{"formula": "Nb4TaV", "sg": "P4/mmm", "xc": "DFT-r2SCAN", "mean atoms-in-molecules (AIM) basin volume for Ta [Å3]": 18.8, "mean atoms-in-molecules (AIM) basin volume for Nb [Å3]": 17.9, "mean atoms-in-molecules (AIM) basin volume for V [Å3]": 14.3}
{"formula": "AlO5SrTa", "sg": "C2/c", "xc": "DFT-r2SCAN", "hole effective mass at 10 degrees from the crystallographic a direction [mₑ]": 1.8, "valence-band hole effective mass at an angle of 10° to the reciprocal axis c* [mₑ]": 2.7, "m*_h,b [mₑ]": 7.6}
{"formula": "Al3Au4GeSr2", "sg": "P-4m2", "xc": "DFT-r2SCAN", "ρλ product along the least favorable axis [×10⁻¹⁶ Ω m²]": 100}
{"formula": "CsPPdS4", "sg": "I4/mcm", "xc": "r2SCAN with spin–orbit coupling", "spin-splitting energy ΔE (VB) [meV]": 0.00, "linear-in-k valence-band spin-splitting parameter [eV Å]": 0.00, "spin splitting of the conduction band [meV]": 0.00, "spin-splitting coefficient α for conduction electrons [eV Å]": 0.00}
{"formula": "Sb3Se6Sr", "sg": "P21/m", "xc": "r2SCAN+rVV10", "C46 [GPa]": 5.6}
{"formula": "At6VZr", "sg": "P-31m", "xc": "DFT-HSE06", "calculated energy gap [eV]": 1.9}
{"formula": "lapieite (CuNiS3Sb)", "xc": "DFT-r2SCAN", "m_e* (DOS) [mₑ]": 1.2, "CB effective density of states at 300 K [cm⁻³]": 3.3e+19, "splitting between the lowest and second-lowest conduction bands [eV]": 0.17, "effective mass of a hole (m*_h) [mₑ]": 1.0, "hole DOS effective mass [mₑ]": 2.5, "effective valence band density of states (300 K) [cm⁻³]": 9.8e+19}
{"formula": "Pd2Pt5Ti", "sg": "Pbam", "xc": "DFT-r2SCAN", "ε_2 at 0.5 eV excluding the intraband (Drude) term": 109, "ε_2 at 0.75 eV excluding the intraband (Drude) term": 85, "ε_2 at 1 eV excluding the intraband (Drude) term": 66, "ε_2 at 1.25 eV excluding the intraband (Drude) term": 64, "ε_2 at 1.5 eV excluding the intraband (Drude) term": 60, "ε_2 at 2 eV excluding the intraband (Drude) term": 35}